monoclinic HfO2 (P21/c), Al on Hf's site, charge +1 / HSE (remark: rough, as a distortion around the defect is nearly unstable) / stretching force constant between Al and O (the 7th nearest O): 0.3 eV/Å²